rev-vdW-DF2 run on the reaction Zr(CH3NCH2)(N(CH3)2)* → Zr(N(CH3)2)* + CH3NCH2* on Si-terminated ZrSi2(021) (axes c < a < b) (remark: the saddle has no imaginary mode on a rigid slab) finished: stretched Zr-N bond length in the TS geometry (bond breaking) = 3.03 Å, net Bader charge on the adsorbate in the activated complex = -0.09 e, ZPE correction to the forward barrier = -0.01 eV